DFT results

We ran r2SCAN on a neutral vacancy on the gallium sublattice in GaIn2Zr (I4/mmm, #139) (relative to the pure elements, supercell of 36 atoms) and found that its formation enthalpy is 1.95 eV.

We ran SevenNet-0 (machine-learned potential) on a neutral vacancy on the germanium sublattice (site 2 of 5) in Ge5Si2C (Cm, #8) (relative to the pure elements, supercell of 32 atoms) and found that its formation enthalpy is 0.50 eV.

When a neutral vacancy on the gold sublattice (site 2 of 6) in In3AgAu12 (Amm2, #38) (relative to the pure elements, supercell of 32 atoms) is calculated with r2SCAN, the formation enthalpy is 0.34 eV.

We ran SG4 on neutral silicon on the germanium site (next to 1 Ge, 1 Si and 2 Sn) in Sn5Ge2Si9 (P1, #1) (relative to the pure elements, supercell of 32 atoms) (remark: doubtful: it includes the strain energy of another functional's geometry) and found that its formation enthalpy is 0.07 eV.

We ran HSE06 on a neutral Pd-on-Ca antisite in Ca2Pd4InSb3 (P-4m2) (30-atom cell, from the pure elements) (remark: doubtful: it includes the strain energy of another functional's geometry) and found that its formation enthalpy is 2.71 eV.

When neutral scandium on the iridium site in CuIr2Sc3 (P4/mmm, #123) (relative to the pure elements, supercell of 24 atoms) is calculated with r2SCAN+SOC, the formation enthalpy is 3.03 eV.

We ran LDA on a neutral C vacancy (next to 3 Mo and 3 Nb) in TaNbMo2C2 (P3m1) (24-atom cell, from the pure elements) (remark: doubtful: it includes the strain energy of another functional's geometry) and found that its formation enthalpy is 2.53 eV.

When a neutral S vacancy (next to 1 Hg and 3 Zn) in HgZn4S5 (I-4) (30-atom cell, from the pure elements) is calculated with HSE06 (remark: doubtful: it includes the strain energy of another functional's geometry), the formation enthalpy is 2.40 eV.

When a neutral Fe-on-Pt antisite in Fe3Pt2Ni3 (Pmmm) (32-atom cell, from the pure elements) is calculated with PBEsol, the formation enthalpy is 0.79 eV.

We ran SOGGA on a neutral Ni vacancy (site 2 of 5) in MnNi14Sn (P4/mmm) (32-atom cell, from the pure elements) (remark: doubtful: it includes the strain energy of another functional's geometry) and found that its formation enthalpy is 1.75 eV.

When neutral silicon on the molybdenum site in Mo2WNbSi8 (I4/mmm, #139) (relative to the pure elements, supercell of 24 atoms) is calculated with MS2 (remark: doubtful: it includes the strain energy of another functional's geometry), the formation enthalpy is 4.93 eV.

When a neutral Sc-on-Ir antisite in Sc2IrCu (Fm-3m) (32-atom cell, from the pure elements) is calculated with r2SCAN+SOC, the formation enthalpy is 3.52 eV.

When a neutral vacancy on the cobalt sublattice in Co3CeB2 (P6/mmm, #191) (relative to the pure elements, supercell of 36 atoms) is calculated with N12 (remark: doubtful: it includes the strain energy of another functional's geometry), the formation enthalpy is 3.03 eV.

We ran r2SCAN on neutral hydrogen in an interstitial position in Cu2MgCa2 (P-3m1, #164) (relative to the pure elements, supercell of 30 atoms) and found that its formation enthalpy is -0.60 eV.

We ran r2SCAN on a neutral vacancy on the cerium sublattice in PtCeBa2O6 (Fm-3m, #225) (relative to the pure elements, supercell of 40 atoms) and found that its formation enthalpy is 12.70 eV.

We ran PBEsol on a neutral vacancy on the tin sublattice (10-fold site) in Sn3Ni2 (P63/mmc, #194) (Sn-rich limit, 30-atom supercell) and found that its formation enthalpy is 1.73 eV.

We ran r2SCAN+D3(BJ)-ATM on a neutral N vacancy in LaRuNAs (P4/nmm) (32-atom cell, from the pure elements) and found that its formation enthalpy is 1.46 eV.

When neutral barium on the copper site in CuBa2O2F2 (I4/mmm, #139) (relative to the pure elements, supercell of 35 atoms) is calculated with PBEsol, the formation enthalpy is -0.32 eV.

We ran PBEsol on a neutral vacancy on the nickel sublattice in NiCo2ScC (P4/mmm, #123) (relative to the pure elements, supercell of 30 atoms) and found that its formation enthalpy is 0.26 eV.

When neutral molybdenum on the iridium site in Ir2Ru4MoW (Amm2, #38) (relative to the pure elements, supercell of 32 atoms) is calculated with PET-OMat-S (machine-learned potential), the formation enthalpy is 1.11 eV.

We ran PBEsol on a neutral vacancy on the scandium sublattice in ScGe2 (C2/c, #15) (Ge-rich limit, 48-atom supercell) and found that its formation enthalpy is 1.74 eV.

When a neutral vacancy on the titanium sublattice (next to 4 Ni, 6 Si and 2 Ti) in Ni3Ti3HfSi5 (Pm, #6) (relative to the pure elements, supercell of 24 atoms) is calculated with r2SCAN, the formation enthalpy is 2.22 eV.

We ran r2SCAN+D3(BJ) on a neutral vacancy on the indium sublattice (next to 4 P) in Ga4In3P3As4 (R3m, #160) (relative to the pure elements, supercell of 42 atoms) (remark: doubtful: it includes the strain energy of another functional's geometry) and found that its formation enthalpy is 4.39 eV.

We ran PET-MAD-S 1.6+D3(BJ) (machine-learned potential) on neutral sulfur on the selenium site (site 3 of 3) in ZrHfSSe3 (P-3m1, #164) (relative to the pure elements, supercell of 48 atoms) and found that its formation enthalpy is -0.50 eV.

We ran PBEsol on a neutral vacancy on the vanadium sublattice (next to 2 Ru and 6 V) in RuV7 (Im-3m, #229) (Ru-rich limit, 32-atom supercell) and found that its formation enthalpy is 2.91 eV.

We ran LDA on neutral bromine on the lithium site in PdLi2Br6 (P-31m, #162) (relative to the pure elements, supercell of 27 atoms) (remark: doubtful: it includes the strain energy of another functional's geometry) and found that its formation enthalpy is 4.46 eV.

When neutral tungsten on the tellurium site in Mo3WSe6Te2 (Imm2, #44) (relative to the pure elements, supercell of 24 atoms) is calculated with PET-MAD-S 1.6 (machine-learned potential) (remark: doubtful: it includes the strain energy of another functional's geometry), the formation enthalpy is 4.58 eV.

We ran TM on neutral copper on the ruthenium site (site 2 of 2) in Al6CuNi3Ru2 (P4mm, #99) (relative to the pure elements, supercell of 48 atoms) (remark: doubtful: it includes the strain energy of another functional's geometry) and found that its formation enthalpy is 0.47 eV.

We ran SG4 on neutral calcium on the palladium site (site 1 of 3) in Ga3Pd4Ca2Sb (P-4m2, #115) (relative to the pure elements, supercell of 30 atoms) (remark: doubtful: it includes the strain energy of another functional's geometry) and found that its formation enthalpy is 1.72 eV.

We ran r2SCAN on a neutral Ni vacancy in HfNiGe (F-43m) (24-atom cell, from the pure elements) and found that its formation enthalpy is 1.69 eV.

We ran LDA on a neutral Si-on-Sn antisite in SnSi4 (Cm) (30-atom cell, Sn-rich) (remark: doubtful: it includes the strain energy of another functional's geometry) and found that its formation enthalpy is -0.23 eV.

When a neutral Zn vacancy (5-fold site) in CaZn2Sn2 (P4/nmm) (30-atom cell, from the pure elements) is calculated with r2SCAN (remark: doubtful), the formation enthalpy is -0.01 eV.